Computed values

formula; symmetry; case; method; remark; result; measured
Pb5S2SeTe2(010) surface; C2/m; 4.4 Å film; r2SCAN meta-GGA; -; ionization potential (IP) 4.83 eV; -
GaAlPAs; Pmm2; -; HSE06 hybrid DFT; -; "calculated largest spacing between adjacent energy levels near the Fermi level 1.937 eV; calculated occupied-unoccupied gap 1.937 eV"; -
Cu2CrS4; P-42m; sheet, 2 layers; HSE06 hybrid DFT; doubtful: the run may have ended in a false, metastable or unconverged electronic or spin state; ionization potential (IP) 6.02 eV; -
Ir3Ni(110) surface; P4/mmm; 7.6 Å film; HSE06 hybrid DFT; -; N(E) within ~0.2 eV of E_F 1.214 states/eV per atom; -
TiVNi2Si3Ge; C2/m; -; N12; -; N(E) within ~0.4 eV of E_F 0.625 states/eV per atom; -
GeS2 (germanium disulfide); Pc; Pb on the Ge site (site 1 of 6), 1 in 12; DD-RSH-CAM; -; "calculated largest spacing between adjacent energy levels near the Fermi level 3.091 eV; calculated occupied-unoccupied gap 3.091 eV"; undoped GeS2 (amorphous): optical gap = 3.07 eV
A15 V3Sn; -; Mo on the vanadium site, 1 in 24; HSE06 hybrid DFT; -; substitution energy E_sub -0.05 eV; -
Sc3SiTe2(010) surface; C2/m; 6.0 Å film; r2SCAN meta-GGA; -; work function Φ 3.73 eV; -
In2GaAs3; Pm; S on the As site (site 3 of 6), 1 in 12; MACE-MPA-0 (machine-learned potential); -; substitution energy E_sub -0.27 eV; -
SrAu2Ga2Sn(11-20) surface; P-3m1; 4.5 Å film; HSE06 hybrid DFT; doubtful: it includes the strain energy of another functional's geometry; surface energy 0.59 J/m^2; -
Ag3AsO4 (silver arsenate); R3c; Cd on the Ag site, 1 in 12; DFT (PBEsol); -; "c lattice constant 10.59 Å; ⟨d⟩ from the doped site to its 4 NNs 2.225 Å; ΔV/V (per-atom volumes) 0.007 %"; -
CoPtNi2Al2(110) surface; P4mm; 6.0 Å film; SOGGA; -; work function Φ 4.93 eV; -